Within r2SCAN meta-GGA, a (011) slab of MgAgAl intermetallic [Amm2] is found to have an E_surf of 0.9 J/m2.
sanmartinite (ZnWO₄) was studied in r2SCAN meta-GGA, where its ρ equals 7.91 g/cc, its formation energy with respect to competing phases equals -54 meV per atom and its E_coh equals 5.61 eV per atom. In experiments on it, the density is 7.87 g/cm³.
Within r2SCAN+rVV10, the rubidium copper iodide RbCu₂I₃ [Pnma] is found to have a ρ of 4.93 g/cc, a formation energy with respect to competing phases of 7 meV per atom and an E_coh of 2.92 eV per atom.
Mn₂Fe₃Ga₃ intermetallic [Cm] was studied in r2SCAN meta-GGA, where its formation enthalpy equals -0.1 eV per atom.
A (0001) slab of BiCuP₂Te₆ [R3̄] (slab: large) was studied in r2SCAN meta-GGA, where its r²SCAN adsorption energy of H equals 0.59 eV.
The (010) surface of C54 TiGe2 [Fddd] was studied in r2SCAN+rVV10, where its vacuum work function equals 4.7 eV.
Within r2SCAN+rVV10, tetragonal TlInTe2 [I4/mcm] is found to have a magnetic moment of 0.0 μB per atom.
AlSiCN [P3m1] (no spin) was studied in r2SCAN meta-GGA, where its ρ equals 3.25 g/cc and its E_coh equals 6.10 eV per atom.